{"formula": "Zr-O bond-breaking step in wet etching of ZrO2 (modeled by the Zr(OH)3-OZr(OH)3 cluster) by liquid water", "case": "hydrolysis in pure water, 6 additional explicit water molecules", "xc": "ωB97M-V/SMD//B3LYP-D4", "remark": "this method missed its lab check; includes the metal's uptake of water; the metal may hold too few waters; forms with a further bridge, which can be much lower, were left out", "reactant complex (RC) electronic energy relative to infinitely separated reactants [kJ mol⁻¹]": -168.2, "transition-state electronic energy for Zr–O bond cleavage relative to separated reactants [kJ mol⁻¹]": -122.5, "ΔE_elec of the product complex vs. separated reactants [kJ mol⁻¹]": -139.0}
{"formula": "breaking of the Si-O bond in a cluster model of SiO2, SiF3-OSiH3, on reaction with OH⁻ in the aqueous phase", "case": "1 M etchant, 6 more waters treated explicitly, associative channel", "xc": "ωB97M-V/SMD//B3LYP-D4", "remark": "this method missed its lab check", "reactant complex (RC) electronic energy relative to infinitely separated reactants [kJ mol⁻¹]": -30.1, "electronic energy of adduct IM1 with respect to the separated reactants [kJ mol⁻¹]": -151.6, "relative electronic energy of TS2 (Si–O bond forming, separated reactants = 0) [kJ mol⁻¹]": -122.2, "electronic energy of the addition intermediate Int2 relative to the separated-reactant asymptote [kJ mol⁻¹]": -136.3, "ΔE_elec of the third TS (2 H transfers) relative to the isolated reactants [kJ mol⁻¹]": -95.9, "electronic energy change from the isolated reactants to intermediate 3 (adduct) [kJ mol⁻¹]": -102.5}
{"formula": "the aqueous cleavage of the Si-O bond of Si(OH)3-OPO(OH)2 (a cluster model of phosphosilicate glass) by HF with H3PO4", "case": "3 further explicit waters, etchant at 1 mol/L, its parts already together, associative path", "xc": "ωB97M-V/SMD//B3LYP-D4", "remark": "this method missed its lab check", "reactant complex (RC) electronic energy relative to infinitely separated reactants [kJ mol⁻¹]": -81.3, "Eel(TS1) − Eel(separated reactants) for Si–F bond formation with 2 H transfers [kJ mol⁻¹]": -43.8, "relative electronic energy of the adduct intermediate (separated reactants set to zero) [kJ mol⁻¹]": -93.9, "ΔE_elec of the Si–O bond-breaking transition state TS2 vs. separated reactants [kJ mol⁻¹]": -71.4, "ΔE_elec of the product complex vs. separated reactants [kJ mol⁻¹]": -101.5}
{"formula": "aqueous-phase Hf–O bond scission in the cluster model Hf(OH)3–OZr(OH)3 of doped or mixed HfO2, etchant H2O2 with its O–O bond unbroken", "case": "microsolvated by 3 extra waters, 1 mol/L etchant, metal binds the entering ligand first", "xc": "ωB97M-V/SMD//B3LYP-D4", "remark": "this method missed its lab check; includes the metal's uptake of water; the metal may hold too few waters; forms with a further bridge, which can be much lower, were left out", "reactant complex (RC) electronic energy relative to infinitely separated reactants [kJ mol⁻¹]": -150.6, "electronic energy of TS1 (Hf–O bond formation) relative to the isolated reactants [kJ mol⁻¹]": -139.3, "Eel(INT1, bond intact, new non-water group on the metal) − Eel(separated reactants) [kJ mol⁻¹]": -152.9, "ΔEel of the H-transfer transition state TS3 vs. separated reactants [kJ mol⁻¹]": -174.7}
{"formula": "reaction of SiH(SiH3)(OH)-SiH3 with H2O2/NH3 in water (Si-Si bond oxidation, silicon cluster model)", "case": "nonconcerted oxidation, 3 additional explicit H₂O, 1 M preformed etchant complex", "xc": "ωB97M-V/SMD//B3LYP-D4", "remark": "this method missed its lab check", "reactant complex (RC) electronic energy relative to infinitely separated reactants [kJ mol⁻¹]": -40.9, "electronic energy of TS1 (Si–O bond formation and H transfer) relative to the separated reactants [kJ mol⁻¹]": -14.8, "relative electronic energy of the adduct intermediate (separated reactants set to zero) [kJ mol⁻¹]": -36.7, "electronic energy of transition state 2 with respect to the isolated reactants, Si-O formation, Si-Si cleavage, O-O cleavage and H transfer [kJ mol⁻¹]": -20.2, "ΔE_elec of the product complex vs. separated reactants [kJ mol⁻¹]": -574.9}
{"formula": "reaction in which H2O2 in water oxidizes the gallium–phosphorus bond of the GaP model cluster Ga(OH)2(H2O)-PH2", "case": "multi-step oxidation in 1 M etchant, no added explicit water molecules", "xc": "ωB97M-V/SMD//B3LYP-D4", "remark": "this method missed its lab check; includes the metal's uptake of water; the metal may hold too few waters", "reactant complex (RC) electronic energy relative to infinitely separated reactants [kJ mol⁻¹]": -42.5, "electronic energy of the first transition state relative to the separated reactants (Ga-O forms, Ga-O breaks and H transfer) [kJ/mol]": 21.0, "Eel(INT1, bond intact, new non-water group on the metal) − Eel(separated reactants) [kJ mol⁻¹]": -37.5, "electronic energy of the second saddle point (3 H transferred) relative to the separated-reactant asymptote [kJ mol⁻¹]": 54.7, "electronic energy ΔE of intermediate 2 measured from the isolated reactants, with the bond retained and a new non-aqua ligand on the metal [kJ mol⁻¹]": -17.9, "ΔE_elec of the product complex vs. separated reactants [kJ mol⁻¹]": -388.3}
{"formula": "F⁻-induced Ge-Si bond rupture with NH4⁺ present in the GeH2(OH)-SiH3 cluster model of SiGe in aqueous media", "case": "3 additional explicit water molecules, 1 M preassociated etchant, associative pathway", "xc": "ωB97M-V/SMD//B3LYP-D4", "remark": "this method missed its lab check", "reactant complex (RC) electronic energy relative to infinitely separated reactants [kJ mol⁻¹]": -34.9, "electronic energy of adduct IM1 with respect to the separated reactants [kJ mol⁻¹]": -26.5, "relative electronic energy of the second intermediate (bond cleaved, new group at the center, separated reactants set to zero) [kJ mol⁻¹]": 78.4, "ΔEel of the H-transfer transition state TS3 vs. separated reactants [kJ mol⁻¹]": 91.5, "ΔE_elec of the product complex vs. separated reactants [kJ mol⁻¹]": -30.6}
{"formula": "aqueous-phase attack of the H2F3⁻ ion that cleaves the Si–N bond of Si(NHSiH3)(NH2)2-NHSiH3 (a cluster representing silicon nitride)", "case": "1 M etchant, 3 more waters treated explicitly, associative channel", "xc": "ωB97M-V/SMD//B3LYP-D4", "remark": "this method missed its lab check", "reactant complex (RC) electronic energy relative to infinitely separated reactants [kJ mol⁻¹]": -69.3, "electronic energy of TS1 (Si–F bond formation) relative to the isolated reactants [kJ mol⁻¹]": -58.0, "electronic energy of adduct IM1 with respect to the separated reactants [kJ mol⁻¹]": -124.7, "electronic energy of the second saddle point (2 H transferred) relative to the separated-reactant asymptote [kJ mol⁻¹]": -91.8, "electronic energy of the addition intermediate Int2 relative to the separated-reactant asymptote [kJ mol⁻¹]": -149.3, "TS3 electronic energy referenced to the free reactants (Si-F bond-forming step) [kJ mol⁻¹]": -113.3}